Simulation summary

Crystal  Space group  Case  Method  Remark  Formation energy [eV]
SrMgAl3  I-4m2  neutral Mg_i center, 45-atom cell, chemical potentials of the pure elements  r²SCAN-L  doubtful: it includes the strain energy of another functional's geometry  1.93
Pd6Sb2P  P31m  neutral V_Pd center (12-fold site), 27-atom cell, chemical potentials of the pure elements  PET-MAD-S 1.6 (machine-learned potential)  -  0.84